Calculated properties

subsurface interstitial B under the Ru(10-11) surface (1.5 B atoms/nm², most stable site 2.15 to 4.3 Å deep) was studied in rev-vdW-DF2, where its max. host atom displacement equals 0.18 angstrom and its lattice distortion energy of the host equals 0.91 eV.